DD-r²SCAN predicts that Mg on Hf's site next to Ti on Hf's site in monoclinic HfO2 (P21/c) (net spin 0 μB at charge 0 and 1 μB at charge -1, in a metastable form at charge 0) (remark: may be a broken-symmetry spin state; one charge is never the lowest (negative U); the carrier changes its orbital on the way; the host also self-traps holes; from an extrapolated curve; such barriers missed their lab check, and real ones can be far lower) has a hole capture barrier Eb (classical, CCD, initial charge state q = -1) of 0.00 eV and a Marcus-theory energy barrier to hole capture, initial charge -1 of 0.00 eV. LAK on r²SCAN geometries predicts that 4H-SiC (P63mc) with O on 6.25% of the C sites (3.0×10²¹ cm⁻³) (periodic array of neutral dopants, site beside 4 Si (hexagonal), at the undoped r2SCAN lattice, site symmetry m, no spin-orbit coupling) (remark: not checked against measurements; the structure may be peculiar to so small a cell; another form is close in energy, and other methods may prefer it; the conduction band edge is ill-defined) has a dopant-induced shift of the lowest CBM sublevel of -2.829 eV, a spectral weight of the lowest level of the split conduction band edge of 9 %, a ΔEC on doping, 2nd-lowest sublevel of the split edge of -0.220 eV, a spectral weight of the first excited sublevel of the split conduction band minimum (CBM) of 19 %, a doping-induced shift of the third-lowest CBM sublevel of 0.091 eV and a share of spectral weight in the third-lowest sublevel of the split CBM of 43 %. r²SCAN+rVV10//rev-vdW-DF2 predicts that the surface reaction HCN* → CN* + H* on aluminum-terminated D023-ZrAl₃(110) (remark: not checked against measurements) has a ΔE_rxn (species adsorbed separately) of 0.22 eV. LAK on r²SCAN geometries gives an O atom (bonded to 1 In, 1 Ga and 1 Zn at 1.82 to 2.08 Å) in a-In–Ga–Zn–O with cation ratio In:Ga:Zn = 2:3:1 (undefected host, quenched structure no. 3) (remark: such values missed their lab check; a learned potential made the glass) a ¹⁷O quadrupole coupling C_Q (eQV_zz/h) of 4.16 MHz. transition-state theory on r²SCAN+rVV10 predicts that the reaction Si-CH3 + H2S → Si-SH + CH4 of one molecule with one Si-CH3 bond in organosilicate glass (SiCOH) with CH3/Si = 1 (Si₂₂C₂₂O₃₃H₆₆ model) (representative Si–C bond (1.84 Å), attacked Si bonded to O at 1.63, 1.63 and 1.63 Å and to C at 1.84 Å, leaving C with 3 H and 1 Si at 111°, 111° and 111° to the bond) (remark: not checked against measurements; the glass is a bond-switching model; may be several orders of magnitude too high; no tunnelling or back reaction) has a log10 of the first-order rate constant in s⁻¹ at 25 °C for a molecule adjacent to the bond of -29.0 and a lg r at 25 °C (reaction frequency r per bond in s⁻¹, gas uptake equilibrated at 1 bar) of -35.9. r2SCAN gives interstitial H (charge +1) in amorphous InGaZnO4 of low density (4.75 g/cm³) (remark: not checked against measurements; a learned potential made the glass; with the core hole its sign may differ; some sites aren't minima in HSE06; some sites include a lasting rearrangement of the glass) a scatter (1σ) of the initial-state O 1s binding-energy shift among 33 sites, each averaged over the non-hydroxyl O within 4 Å of the defect, relative to the same atoms without it of 0.12 eV. HSE06 predicts that Sb-site I (I_Sb) in Al₂AsSb (P4̄m2, No. 115) (ordered alloy) has a closest iodine–aluminum distance, charge state +2 of 2.87 angstrom, an I displacement from the ideal lattice site, charge state +2 of 0.01 angstrom, a closest iodine–aluminum distance, charge state 0 of 2.63 angstrom and an I displacement from the ideal lattice site, charge state 0 of 0.85 angstrom. LDA gives a parallel bilayer of CdI2-type ZnBr2 on ZrSe2 sliding from AbC AbC to AbC BcA stacking (stacking written from the bottom layer up, anion sites capitalized, lattice mismatch fully accommodated by strain) (remark: not checked against measurements) a lattice const. of 3.685 angstrom. r²SCAN on HSE06 geometries predicts that a defect pair of O-site N and an Al monovacancy (N_O–V_Al) in theta-aluminum(III) oxide (charge 0, spin 1, on the Al site with 4 O at a mean 1.77 Å and the O site with 3 Al at a mean 1.83 Å, about Cs symmetry, nucleus: O with 3 Al at 1.76 to 1.89 Å, 2.35 Å from the atom with the most spin, mean of 2 alike) has a ¹⁷O nuclear quadrupole coupling e²Qq/h of 2.82 MHz and a Voronoi spin population of the atom of 0.060 electrons. ωB97M-V/SMD//B3LYP-D4 predicts that the reaction intermediate for Ge–Si bond cleavage by F⁻ in Ge(OH)F₂-SiH₃ (SiGe cluster model) in aqueous solution (3 further explicit waters, etchant at 1 mol/L, associative path; at this point: adduct) has a WBI(Ge–Si_leaving) of 0.91, an IAO charge on the central Ge atom of 1.42 e and an IAO atomic charge on the departing Si atom of 0.42 e. PBEsol on HSE06 geometries predicts that S on O's site next to a vacancy of Si in alpha-quartz SiO2 (P3221) (charge +1, spin 1/2, about C1 symmetry, nucleus: Si with 4 O at 1.58 to 1.82 Å, part of the defect, 5.61 Å from the atom with the most spin) (remark: this charge is never the stable one; the isotropic part lacks core polarization) has an A_iso(²⁹Si) of -0.01 MHz and a ²⁹Si anisotropic hyperfine parameter b (with A∥ = a + 2b) of -0.10 MHz. r²SCAN with a full core hole predicts that an O atom (of a hydroxyl; neighbours Zn at 1.93 Å (which has 5 O), In at 2.08 Å (6 O); H at 0.996 Å; 1.0 Å from the defect) at interstitial H (charge +1; as a hydroxyl; nearest metals In at 2.6 Å, In at 2.6 Å, Zn at 2.7 Å, In at 2.8 Å and In at 3.3 Å) in a-In–Ga–Zn–O with cation ratio In:Ga:Zn = 10:1:1 (remark: such values missed their lab check; a learned potential made the glass) has a defect-induced shift of the same atom's O K-edge onset of 2.08 eV and an O K-edge XAS centroid shift vs. the same atom in the defect-free structure of 1.58 eV.